Q: What does PW91 give for neutral Cu on the Al site in NiCuAl$_{2}$ (space group P4/mmm) (32 atoms/cell)?
A: The density of states N(E) averaged over approximately E$_{F}$ ± 0.4 eV is 0.276 states/eV per atom.

Task: estimate the PBE result for a neutral Li interstitial in 4H-Ge (space group P63/mmc) (32-atom cell).
Answer: largest displacement of a host atom 0.062 Å

Task: estimate the optB88-vdW result for a neutral Te monovacancy in Sc$_{6}$GaTe$_{2}$ (space group P$\bar{6}$2m) (relative to the pure elements, supercell of 27 atoms) (remark: doubtful: it includes the strain energy of another functional's geometry).
Answer: defect formation energy 4.05 eV

Q: What does HSE06@PBE give for a (0 1 0) slab of ordered Ga$_{0.5}$Al$_{0.5}$N (space group Cm) (4.7 Å thick)?
A: The electron affinity is 3.45 eV.

Task: estimate the PBEsol result for ScCo$_{6}$InN$_{2}$ (space group P4/mmm).
Answer: density of states N(E) averaged over approximately E$_{F}$ ± 0.4 eV 0.748 states/eV per atom, degree of spin polarisation around E$_{F}$ -25.40 % and largest local magnetic moment (spin contribution) 0.909 Bohr magnetons

Task: estimate the PBEsol result for a neutral Hf monovacancy in HfZr$_{3}$CN$_{3}$ (space group R3m) (32 atoms/cell).
Answer: density of states N(E) averaged over approximately E$_{F}$ ± 0.4 eV 0.234 states/eV per atom

Task: estimate the LDA result for a (11$\bar{2}$0) slab of ordered Zr$_{0.5}$Ti$_{0.5}$Ge (space group P$\bar{6}$m2) (4.0 Å thick) (remark: doubtful: it includes the strain energy of another functional's geometry).
Answer: surface energy 2.00 J/m^2

Q: What does PBE give for dihafnium silicide (space group I4/mcm)?
A: The density of states N(E) averaged over approximately E$_{F}$ ± 0.4 eV is 0.435 states/eV per atom.

Task: estimate the r²SCAN result for neutral Se on the Te site (site 1 of 3) in ordered GeSe$_{0.5}$Te$_{0.5}$ (space group Cm) (36 atoms/cell).
Answer: average outward breathing displacement of the defect's nearest neighbours -0.052 Å and largest displacement of a host atom 0.124 Å

Q: What does PBE give for a (0 0 1) slab of TiW$_{2}$ (space group Fmmm) (20.0 Å thick)?
A: The surface energy is 3.04 J/m^2.

Task: estimate the PBE result for a neutral O monovacancy (site 4 of 4) in ordered Cd$_{0.25}$Zn$_{0.75}$O (space group P3m1) (32 atoms/cell).
Answer: average outward breathing displacement of the defect's nearest neighbours -0.121 Å and largest displacement of a host atom 0.298 Å

Task: estimate the PBE result for a (11$\bar{2}$0) slab of HfTaN$_{2}$ (space group P$\bar{6}$m2) (4.6 Å thick).
Answer: surface energy 2.31 J/m^2

Task: estimate the PBEsol result for C on the N site (site 2 of 2) in beta-silicon nitride (on 1 of 16 sublattice sites).
Answer: lattice parameter along the a axis 7.690 Å, unit cell dimension c 2.906 Å, average bond length at the dopant site (3 nearest neighbors) 1.815 Å and change in cell volume per atom 1.433 %

Task: estimate the AM05 result for PdNi$_{7}$Ge$_{4}$Si$_{4}$ (space group Pm) (remark: doubtful: it includes the strain energy of another functional's geometry).
Answer: formation enthalpy -0.47 eV atom⁻¹

Q: What does PBE give for a neutral O monovacancy in cubic rhenium trioxide (32 atoms/cell) (remark: doubtful)?
A: The density of states N(E) averaged over approximately E$_{F}$ ± 0.4 eV is 0.317 states/eV per atom.

Task: estimate the HSE06@PBE result for a nanosheet of yttrium bromide (space group C2/m) (thickness of 2 layers).
Answer: IP 8.23 eV

Task: estimate the PBEsol+D3 result for the (10-11) surface of KSbO3 (space group R-3) (9.1 Å film).
Answer: IP 4.29 eV

Q: What does PBEsol give for a neutral As monovacancy (next to 6 Al) in ScAl$_{2}$As$_{3}$ (space group P$\bar{6}$m2) (relative to the pure elements, supercell of 24 atoms)?
A: The defect formation energy is 1.84 eV.

Q: What does PET-OMAD-S (machine-learned potential) give for Sc$_{2}$InAlN$_{4}$ (space group C2/m)?
A: The incompressibility is 204 GPa.

Q: What does PET-OMat-S (machine-learned potential) give for HfZrSnSe$_{6}$ (space group Cm) (remark: doubtful: it includes the strain energy of another functional's geometry)?
A: The formation enthalpy is -0.96 eV atom⁻¹.

Task: estimate the PBE result for Co2GaAs (space group P21).
Answer: volume per atom 12.6 Å³ per atom

Q: What does PBE+D3 give for the (11-20) surface of Zn2STe (space group R3m) (4.1 Å film)?
A: The IP is 5.69 eV.

Q: What does PET-OMat-S (machine-learned potential) give for Ag on the Zn site (site 1 of 2) in Pb$_{2}$ZnO$_{3}$ (space group P4mm) (on 1 of 4 sublattice sites) (remark: doubtful: it includes the strain energy of another functional's geometry)?
A: The ΔE$_{sub}$ is 2.18 eV.

Task: estimate the PBE+D3(BJ) result for a (11$\bar{2}$0) slab of lanthanum oxyselenide (space group P$\bar{3}$m1) (6.1 Å thick).
Answer: IP 3.83 eV

Task: estimate the WC result for a (1 1 0) slab of ordered Ta$_{0.25}$Nb$_{0.75}$ (space group Fm$\bar{3}$m) (7.0 Å thick).
Answer: density of states N(E) averaged over approximately E$_{F}$ ± 0.2 eV 1.391 states/eV per atom

Task: estimate the PBE result for a neutral Ga monovacancy (site 1 of 4) in InGa$_{2}$N$_{3}$ (space group Cm) (24 atoms/cell).
Answer: net magnetic moment of the simulation cell (spin only) 2.999 Bohr magnetons and largest local magnetic moment (spin contribution) 0.837 Bohr magnetons

Q: What does PBEsol give for Pb2SSe (space group R-3m)?
A: The lattice parameter along the a axis is 4.243 Å, the unit cell dimension c is 41.57 Å, the ρ is 8.075 g/cm^3, the mean NN distance is 2.990 Å and the minimum atomic pair distance r$_{min}$ is 2.961 Å.

Task: estimate the PBE result for Pb$_{2}$SnS$_{2}$Te (space group P3m1).
Answer: formation enthalpy -0.44 eV atom⁻¹

Task: estimate the PBE+D3(BJ) result for P substituting for S (next to 3 V) in WVS4 (space group P-6m2) (25% P).
Answer: density of states N(E) averaged over approximately E$_{F}$ ± 0.4 eV 0.564 states/eV per atom, net magnetic moment of the simulation cell (spin only) 0.000 Bohr magnetons and largest local magnetic moment (spin contribution) 0.000 Bohr magnetons

Task: estimate the RPBE result for a sheet of Hf2Sn2TeS3Se4 (remark: doubtful).
Answer: IP 5.89 eV

Q: What does PBEsol give for As substituting for Se in LiGaSSe (space group Pmn21) (25% As) (remark: doubtful: the moment doesn't fit the electron count, so bands are partly filled on this k-mesh)?
A: The computed occupied-unoccupied gap is 0.000 eV.

Task: estimate the PBEsol result for a sheet of Pb3Bi2Sb4Te12 (remark: doubtful: the cell and its end members may not have kept one structure).
Answer: E$_{mix}$ (reference: PbBi$_{2}$Te$_{4}$ and PbSb$_{2}$Te$_{4}$ sheets of the same type) -0.621 meV/atom